Calculated properties

HfTi3Si3Ge (space group Pm, no. 6) was studied in PET-OMAD-S (machine-learned potential), where its G_H equals 87.30 GPa, its VRH-averaged elastic modulus E equals 217.1 GPa, its polycrystalline Poisson's ratio ν (Hill average) equals 0.243, its longitudinal wave velocity of the polycrystalline aggregate equals 6.305 km s⁻¹, its S-wave velocity of the polycrystalline material equals 3.672 km s⁻¹ and its Θ_D (elastic) equals 487.9 K. A freestanding sheet of tungsten telluride (WTe2) was studied in DFT-PBE (remark: without LO-TO splitting), where its ω_max(Γ) equals 239 cm⁻¹.